Simulation summary

gas-phase reaction SiCl(CH3)3 + C6H5OH → Si(CH3)3(OC6H5) + HCl, second reactant: a molecular model of a phenolic hydroxyl; surface modeled: an oxidised carbon mask, or a resist by ωB97X-D3(BJ) → ΔS‡(298 K, 1 bar) relative to separated reactants on the singlet surface -181.6 J/(mol K), zero-point energy correction to the activation enthalpy from separated reactants (singlet pathway) 4.7 kJ mol⁻¹
gas-phase reaction HfCp2Cl2 + SiH(OSiH3)3 → Hf(Si(OSiH3)3)Cp2Cl + HCl, second reactant: a molecular model of a hydride; surface modeled: silica by ωB97X-D3(BJ) → ΔS‡(298 K, 1 bar) relative to separated reactants on the singlet surface -209.2 J/(mol K), zero-point energy correction to the activation enthalpy from separated reactants (singlet pathway) -5.1 kJ mol⁻¹
ligand-exchange pathway from TiF4 + Zn(C2H5)2 to Ti(C2H5)F3 + Zn(C2H5)F in the gas phase by ωB97X-D3(BJ) → ΔS‡(298 K, 1 bar) relative to separated reactants on the singlet surface -174.3 J/(mol K), zero-point energy correction to the activation enthalpy from separated reactants (singlet pathway) 3.6 kJ mol⁻¹
gas-phase reaction SiBr4 + N2H4 → SiBr3NHNH2 + HBr by ωB97X-D3(BJ) → ΔS‡(298 K, 1 bar) relative to separated reactants on the singlet surface -161.2 J/(mol K), zero-point energy correction to the activation enthalpy from separated reactants (singlet pathway) 5.7 kJ mol⁻¹
gas-phase addition MoO2(acac)2 + H2 → MoH(O)(acac)2(OH), acac: acetylacetonate by ωB97X-D3(BJ) → ΔS‡(298 K, 1 bar) relative to separated reactants on the singlet surface -127.4 J/(mol K), zero-point energy correction to the activation enthalpy from separated reactants (singlet pathway) 14.0 kJ mol⁻¹
gas-phase protolysis SiH3N(CH3)2 + N2H4 → SiH2(N(CH3)2)(NHNH2) + H2 by ωB97X-D3(BJ) → ΔS‡(298 K, 1 bar) relative to separated reactants on the singlet surface -171.8 J/(mol K), zero-point energy correction to the activation enthalpy from separated reactants (singlet pathway) -4.7 kJ mol⁻¹
formation of SiHCl2SiHCl2 from SiH2Cl2 and SiCl2 via gas-phase insertion by ωB97X-D3(BJ) → ΔS‡(298 K, 1 bar) relative to separated reactants on the singlet surface -160.6 J/(mol K), zero-point energy correction to the activation enthalpy from separated reactants (singlet pathway) -2.5 kJ mol⁻¹
the gas-phase reaction Si(OCH3)3(CH2CH2CH3) + HOSiH2OSiH2OH → Si(OCH3)2(CH2CH2CH3)(OSiH2OSiH2OH) + CH3OH, second reactant: a molecular model of a pair of neighbouring silanols; surface modeled: silica by ωB97X-D3(BJ) → ΔS‡(298 K, 1 bar) relative to separated reactants on the singlet surface -226.7 J/(mol K), zero-point energy correction to the activation enthalpy from separated reactants (singlet pathway) 1.4 kJ mol⁻¹
SiH3N(CH2)(CH3) + CH4 abstraction channel of the gas-phase SiH3N(CH3)2 + CH3 reaction by ωB97X-D3(BJ) → entropy of the doublet transition state relative to the separated reactants at 298 K and 1 bar -127.3 J/(mol K), zero-point energy of the doublet transition state relative to the separated reactants -2.5 kJ mol⁻¹
gas-phase oxidative addition WCp2 + H2 → WH2Cp2 by ωB97X-D3(BJ) → ΔS_act at 298 K and 1 bar (triplet PES, separated reactants as reference) -110.9 J/(mol K), ΔZPVE from separated reactants to the transition state on the triplet PES 11.2 kJ mol⁻¹
gas-phase reaction Ga(CH3)3 + HI → Ga(CH3)2I + CH4 by ωB97X-D3(BJ) → ΔS‡(298 K, 1 bar) relative to separated reactants on the singlet surface -144.2 J/(mol K), zero-point energy correction to the activation enthalpy from separated reactants (singlet pathway) 3.4 kJ mol⁻¹
protolysis reaction MoCl5(g) + (CH3)2NNH2(g) → Mo(CH3N(CH3)NH)Cl4(g) + HCl(g) by ωB97X-D3(BJ) → entropy of the doublet transition state relative to the separated reactants at 298 K and 1 bar -200.4 J/(mol K), zero-point energy of the doublet transition state relative to the separated reactants -6.1 kJ mol⁻¹
the gas-phase reaction HfCpCl3 + cyclo[OSiH2OSiH2OSiH2] → Hf(OSiH2OSiH2OSiH2Cl)CpCl2, second reactant: a molecular model of a siloxane ring of three Si; surface modeled: silica by ωB97X-D3(BJ) → ΔS‡(298 K, 1 bar) relative to separated reactants on the singlet surface -205.6 J/(mol K), zero-point energy correction to the activation enthalpy from separated reactants (singlet pathway) 4.4 kJ mol⁻¹
the gas-phase oxidative addition CuCl + N2H4 → Cu(NH2)2Cl by ωB97X-D3(BJ) (remark: spin-contaminated) → ΔS‡(298 K, 1 bar) relative to separated reactants on the singlet surface -148.9 J/(mol K), zero-point energy correction to the activation enthalpy from separated reactants (singlet pathway) -5.7 kJ mol⁻¹
TaI4 + CH3I abstraction channel of the gas-phase TaI5 + CH3 reaction by ωB97X-D3(BJ) → entropy of the doublet transition state relative to the separated reactants at 298 K and 1 bar -121.5 J/(mol K), zero-point energy of the doublet transition state relative to the separated reactants 8.0 kJ mol⁻¹
the gas-phase silylation Ru(Me-amd)2(CO)2 + Si2H6 → Ru(Me-amd)(SiH3)(CO)2 + SiH3N(C(CH3)(NCH3))(CH3), Me-amd: N,N'-dimethylacetamidinate by ωB97X-D3(BJ) → ΔS‡(298 K, 1 bar) relative to separated reactants on the singlet surface -213.9 J/(mol K), zero-point energy correction to the activation enthalpy from separated reactants (singlet pathway) 11.7 kJ mol⁻¹
the gas-phase reaction CH3C(O)OH + Si(OH)3(Si(OH)3) → SiH(OH)3 + Si(OH)3(OC(O)(CH3)), second reactant: a molecular model of an oxygen vacancy, which is an Si-Si bond; surface modeled: silica by ωB97X-D3(BJ) → ΔS‡(298 K, 1 bar) relative to separated reactants on the singlet surface -204.1 J/(mol K), zero-point energy correction to the activation enthalpy from separated reactants (singlet pathway) 2.8 kJ mol⁻¹
vapor-phase abstraction reaction of AlH(CH3)2 with hydrogen atoms producing Al(CH3)2 and H2 by ωB97X-D3(BJ) → entropy of the doublet transition state relative to the separated reactants at 298 K and 1 bar -111.4 J/(mol K), zero-point energy of the doublet transition state relative to the separated reactants 15.3 kJ mol⁻¹
TiF4 + SiHCl3 → Ti(SiCl3)F3 + HF (silylation, gas phase) by ωB97X-D3(BJ) → ΔS‡(298 K, 1 bar) relative to separated reactants on the singlet surface -149.4 J/(mol K), zero-point energy correction to the activation enthalpy from separated reactants (singlet pathway) -4.4 kJ mol⁻¹
gas-phase oxidative addition of H2O to Rh(acac) giving RhH(acac)(OH), acac: acetylacetonate by ωB97X-D3(BJ) (remark: a ground state's spin is unsure) → ΔS‡(298 K, 1 bar) relative to separated reactants on the singlet surface -162.6 J/(mol K), zero-point energy correction to the activation enthalpy from separated reactants (singlet pathway) 0.9 kJ mol⁻¹
gas-phase reaction WF6 + SiH(OSiH3)3 → W(Si(OSiH3)3)F5 + HF, second reactant: a molecular model of a hydride; surface modeled: silica by ωB97X-D3(BJ) → ΔS‡(298 K, 1 bar) relative to separated reactants on the singlet surface -168.7 J/(mol K), zero-point energy correction to the activation enthalpy from separated reactants (singlet pathway) -2.9 kJ mol⁻¹
ligand-exchange pathway from TiBr4 + SiCl4 to TiBr3Cl + SiBrCl3 in the gas phase by ωB97X-D3(BJ) → ΔS‡(298 K, 1 bar) relative to separated reactants on the singlet surface -165.8 J/(mol K), zero-point energy correction to the activation enthalpy from separated reactants (singlet pathway) 1.5 kJ mol⁻¹
the gas-phase oxidative addition CoCp(CO) + H2O → CoHCp(OH)(CO) by ωB97X-D3(BJ) → ΔS_act at 298 K and 1 bar (triplet PES, separated reactants as reference) -136.1 J/(mol K), ΔZPVE from separated reactants to the transition state on the triplet PES -6.9 kJ mol⁻¹
gas-phase reaction Si(CH3)3(OCH3) + Si(CH3)(OSiH3)3 → Si(CH3)4 + Si(OCH3)(OSiH3)3, second reactant: a molecular model of a methyl; surface modeled: a low-k organosilicate by ωB97X-D3(BJ) → ΔS‡(298 K, 1 bar) relative to separated reactants on the singlet surface -248.8 J/(mol K), zero-point energy correction to the activation enthalpy from separated reactants (singlet pathway) 12.2 kJ mol⁻¹